Simulation summary

## Cu₈Co (I4/mmm)
HSE results
net magnetic moment: 0.21 μB per atom

## Be₂CdZn₂S₅ (R3m), on the lattice of Be2CdZn2Se5
DD-r2SCANH results
calculated smallest direct gap: 3.401 eV

## Nb4S7Se (Cm)
HISS results
calculated band gap: 0.00 eV

## YWF6 (Fm-3m)
GGA-PBEsol results
lowest optical phonon at the zone centre (negative if imaginary): 58.99 cm⁻¹

## Ta₅V (Cmmm), +2.25% biaxial strain in the (010) plane
MS-PBEl results
density of states within about 0.2 eV of the Fermi level: 1.494 states/eV per atom

## Pb2SnS3 (P-3m1)
PET-OMAD-S (machine-learned potential) results
formation energy: -0.52 eV per atom

## TiTeSe₂S₂ (P1̄), +2.4% biaxial strain in the (100) plane
HSE03 results
calculated band gap: 0.55 eV

## MgPd₂Ag (Fm3̄m)
EAM (force field) results
volume: 17.0 Å³ per atom

## HfTe2 (P63mc)
DFT-LDA results
density of states within about 0.2 eV of the Fermi level: 0.330 states/eV per atom

## ZrRuIrAl (F4̄3m)
HSE results
formation energy: -1.14 eV per atom

## Co₃PtN (Pm3̄m), +1% biaxial strain in the (001) plane
HSE results
density of states within about 0.2 eV of the Fermi level: 0.197 states/eV per atom
spin polarisation near the Fermi level: -54.21 %
largest spin moment on one atom: 2.087 μB
energy relative to the unstrained cell: 0.694 meV/atom
mean in-plane stress, positive in tension: 1.712 GPa

## A15 Mo₃Ir, +2% uniaxial strain along [111]
HSE results
density of states within about 0.2 eV of the Fermi level: 0.840 states/eV per atom
energy relative to the unstrained cell: 4.620 meV/atom
uniaxial stress, positive in tension: 4.691 GPa

## AgPbIrH₆ (P3m1)
r²SCAN results
hole mass (harmonic mean over directions): 0.776 m_e

## PdV (Pm-3m)
r²SCAN results
volume: 15.0 Å³ per atom

## Ag₂In₂STe₃ (C2), at 1.5 GPa
sX-LDA results
calculated smallest direct gap: 0.986 eV

## Ta₃NbN₄ (Pmm2)
GGA-PBEsol results
elastic Debye temperature: 645.0 K

## NaKSe (R3̄m)
MACE-MPA-0 (machine-learned potential) results
lowest optical phonon at the zone centre (negative if imaginary): -113.6 cm⁻¹

## palladium diarsenide (C2/c)
HSE results
calculated smallest direct gap: 0.932 eV

## BaZnSi₃ (I4mm)
MACE-MPA-0 (machine-learned potential) results
lowest optical phonon at the zone centre (negative if imaginary): 101.2 cm⁻¹

## Ba2Zn (I4/mcm)
PET-MAD-S 1.6 (machine-learned potential) results
bulk modulus: 16 GPa

## FeAuF₆ (R3̄)
r2SCAN+rVV10 results
net magnetic moment: 0.38 μB per atom

## RbPbTlBr₆ (P312)
PET-OMAD-S (machine-learned potential) results
formation energy: -1.02 eV per atom

## RbTlIn₂Cl₄ (P2/m), +1.2% biaxial strain in the (010) plane
PET-OMAD-S (machine-learned potential) results
energy relative to the unstrained cell: 0.763 meV/atom
mean in-plane stress, positive in tension: 0.308 GPa

## In₄NAs₃ (R3m), -1.6% biaxial strain in the (0001) plane
optB88-vdW results
volume: 25.9 Å³ per atom